With transition-state theory on rev-vdW-DF2//r²SCAN+rVV10, we obtain for bis(ethylcyclopentadienyl)ruthenium adsorbed on a full inhibitor layer of FC6H4NH2 (bound by FC6H4NH2 → C6H5NF* + ½ H2; 2.5 per nm²) on Ru(0001) (clean surface) (1.57 nm² supercell) (remark: not checked against measurements; with estimated vibrations) an activation energy for molecular desorption from the Arrhenius equation at 250 °C of 0.64 eV, a log10(k_des/s⁻¹) for molecular desorption at 150 °C of 10.6, a log10(k_des/s⁻¹) for molecular desorption at 250 °C of 12.1 and a log10(k_des/s⁻¹) for molecular desorption at 350 °C of 13.1.
Calculations on the reaction Ru(EtCp)(dmpd) → C14H19Ru* + H* (by C-H scission; Ru(EtCp)(dmpd) = (2,4-dimethylpentadienyl)(ethylcyclopentadienyl)ruthenium) at a full inhibitor layer of butanethiol (bound by BuSH → C4H9S* + ½ H2; 6.1 per nm²) on Cu(111) (clean surface) (surface cell area 1.48 nm², p = 10 Pa) with transition-state theory on optB88-vdW//r²SCAN+rVV10 (remark: not checked against measurements; a surface atom is drawn up, over an unknown barrier; from a constrained structure, not a true saddle; includes a rearrangement of the surface; the final products' energy is unknown; the inhibitors move aside, over an unknown barrier; with estimated vibrations) yield a log10 of net reaction events per site per second at 150 °C, disregarding competing reactions of -38.3, a log10 of net reaction events per site per second at 250 °C, disregarding competing reactions of -31.2 and a log10 of net reaction events per site per second at 350 °C, disregarding competing reactions of -26.3.
With transition-state theory on ωB97M-V//r²SCAN+rVV10, we obtain for the reaction Ru(cymene)(chd·H)* + H2 → Ru(chd·H)(H2)* + cymene (with further changes of bonds) on non-crystalline SiO₂ (OH coverage 4.1 nm⁻²) carrying the adduct of O-H* + Ru(cymene)(chd) → O-Ru(cymene)(chd·H)* (surface cell area 1.45 nm², p = 10 Pa) (remark: not checked against measurements; a lower path may exist; one patch of a glass that a learned potential made; other bonds change too; the precursor's own reaction is doubtful; the saddle covers only part of the step; the slab has a lower form; with estimated vibrations) a log10 kr (reverse reaction, kr in s⁻¹) at 250 °C of 8.6.
Calculations on the reaction Ge-H* + MoO2Cl2 → Ge-MoO2Cl* + HCl on Si₀.₅Ge₀.₅(100) with Si–Ge dimers each carrying OH on the Si and H on the Ge, the OH alternating sides along the row (surface cell area 1.22 nm², p = 10 Pa) with transition-state theory on optB88-vdW//r²SCAN+rVV10 (remark: r2SCAN+rVV10 missed its lab check on sticking probabilities; a lower path may exist; a lower, reacted state exists; one random arrangement of the alloy; other bonds change too; with estimated vibrations) yield a log10 of net reaction events per site per second at 150 °C, disregarding competing reactions of -2.7, a log10 of net reaction events per site per second at 250 °C, disregarding competing reactions of -2.4, a log10 of net reaction events per site per second at 350 °C, disregarding competing reactions of -2.1 and a log10 of net reaction events per site per second at 450 °C, disregarding competing reactions of -1.9.
Calculations on the reaction O-H* + SiCl4 → O-SiCl3* + HCl on a-Al₂O₃ with a surface OH coverage of 7.2 per nm² (surface cell area 1.11 nm², p = 10 Pa) with transition-state theory on ωB97M-V//r²SCAN+rVV10 (remark: r2SCAN+rVV10 missed its lab check on sticking probabilities; a lower path may exist; an adduct forms first, over the path's highest saddle; one patch of a glass that a learned potential made; other bonds change too; the slab has a lower form) yield a lg of the reactive collision probability at the surface at 250 °C of -0.4.
Calculations on the reaction C6H11* + H2O → C6H12O + H* at a full inhibitor layer of 3-hexyne (bound by hexyne + H* → C6H11*; 2.7 per nm²) on amorphous WO₃ surface bearing 4.1 OH groups per square nanometer, a model of the native oxide on W metal (1.46 nm² supercell) with r²SCAN+rVV10 (remark: this method missed its lab check on layers' densities and losses; one patch of a glass that a learned potential made) yield a reaction energy from the separated reactants to the adsorbed products of -0.04 eV, a reaction energy to the fully separated products, referenced to the separated reactants of 0.35 eV and a desorption energy E_des of the gas-phase product of 0.39 eV.
Calculations on the reaction O-H* + Hf(MeCp)2Me(OMe) → O-Hf(MeCp)2Me* + MeOH (Hf(MeCp)2Me(OMe) = methoxo(methyl)bis(methylcyclopentadienyl)hafnium) on dimerized Si(100)-(2×1) slab bearing one OH per dimer along one side of the row and one H per dimer along the other (surface cell area 1.18 nm², p = 10 Pa) with transition-state theory on r²SCAN+rVV10 (remark: this method missed its lab check on sticking probabilities) yield a log10 of net reaction events per site per second at 150 °C, disregarding competing reactions of 1.8, a log10 of net reaction events per site per second at 250 °C, disregarding competing reactions of 0.5, a log10 of net reaction events per site per second at 350 °C, disregarding competing reactions of -0.3 and a log10 of net reaction events per site per second at 450 °C, disregarding competing reactions of -0.9.
Calculations on the reaction O-H* + Hf(NMe2)4 → O-Hf(NMe2)3* + HNMe2 (Hf(NMe2)4 = tetrakis(dimethylamido)hafnium) at a full inhibitor layer of p-toluidine (bound by toluidine + OH* → C7H8N* + H2O; 4.2 per nm²) on amorphous HfO2 with 6.7 OH per nm² (1.19 nm² cell, gas at 10 Pa) with transition-state theory on rev-vdW-DF2//r²SCAN+rVV10 (remark: not checked against measurements; from a constrained structure, not a true saddle; one patch of a glass that a learned potential made; the final products' energy is unknown; with estimated vibrations) yield a log10 of net reaction events per site per second at 150 °C, disregarding competing reactions of -71.6, a log10 of net reaction events per site per second at 250 °C, disregarding competing reactions of -58.9 and a log10 of net reaction events per site per second at 350 °C, disregarding competing reactions of -50.3.
Calculations on MoO2Cl2 adsorbed on a full inhibitor layer of iodoethane (bound by EtI → C2H5* + I*; 1.7 per nm²), less one molecule per cell, on bare TiN(100) slab (1.78 nm² supercell) with transition-state theory on r²SCAN+rVV10 (remark: not checked against measurements; its electronic state is in doubt; the inhibitors move aside, over an unknown barrier; with estimated vibrations) yield an activation energy for molecular desorption from the Arrhenius equation at 400 °C of 4.45 eV, a log10 of the prefactor of molecular desorption in s⁻¹ at 400 °C of 19.1, a log10(k_des/s⁻¹) for molecular desorption at 250 °C of -23.8, a log10(k_des/s⁻¹) for molecular desorption at 400 °C of -14.2 and a log10(k_des/s⁻¹) for molecular desorption at 550 °C of -8.2.
Calculations on the reaction Ru(cymene)(chd) → Ru(cymene)* + chd (Ru(cymene)(chd) = (1,3-cyclohexadiene)(p-cymene)ruthenium) on amorphous MoO₃ with 4.1 OH/nm² (model of the native oxide on Mo) (surface cell area 1.46 nm², p = 10 Pa) with transition-state theory on optB88-vdW//r²SCAN+rVV10 (remark: r2SCAN+rVV10 missed its lab check on sticking probabilities; a lower path may exist; an upper limit; from a constrained structure, not a true saddle; its electronic state is in doubt; one patch of a glass that a learned potential made; with estimated vibrations) yield a log10 of net reaction events per site per second at 150 °C, disregarding competing reactions of -5.1, a log10 of net reaction events per site per second at 250 °C, disregarding competing reactions of -1.8, a log10 of net reaction events per site per second at 350 °C, disregarding competing reactions of 0.5 and a log10 of net reaction events per site per second at 450 °C, disregarding competing reactions of 1.1.
Calculations on the reaction Ru(dmpd)* + H2 → RuH* + Hdmpd on Ru(dmpd)2-dosed a-TiO₂, 4.1 OH/nm², i.e. O-H* + Ru(dmpd)2 → O-Ru(dmpd)* + Hdmpd (surface cell area 1.46 nm², p = 10 Pa) with transition-state theory on optB88-vdW//r²SCAN+rVV10 (remark: not checked against measurements; one patch of a glass that a learned potential made; the precursor's own reaction is doubtful; the product can fall back, so it assumes a further step that takes 1 s; with estimated vibrations) yield a log10 of net reaction events per site per second at 150 °C, disregarding competing reactions of -8.8, a log10 of net reaction events per site per second at 250 °C, disregarding competing reactions of -9.4, a log10 of net reaction events per site per second at 350 °C, disregarding competing reactions of -9.8 and a log10 of net reaction events per site per second at 450 °C, disregarding competing reactions of -10.0.
Calculations on the reaction Ru(tmm)(CO)3 → Ru(tmm)(CO)2* + CO* (Ru(tmm)(CO)3 = tricarbonyl(trimethylenemethane)ruthenium) at a full inhibitor layer of aniline (bound by aniline → C6H6N* + ½ H2; 2.7 per nm²) on W(110) (clean surface) (surface cell area 1.48 nm², p = 10 Pa) with transition-state theory on rev-vdW-DF2//r²SCAN+rVV10 (remark: not checked against measurements; with estimated vibrations) yield an Arrhenius activation energy of the reaction from the adsorbed state at 250 °C of 0.29 eV, a log10 of the forward rate constant from the adsorbed state (s⁻¹) at 250 °C of 7.7, a log10 kr (reverse reaction, kr in s⁻¹) at 250 °C of 4.1 and a log10 of the one-way (forward) rate per site in s⁻¹ at 250 °C, with no reverse reaction of -1.0.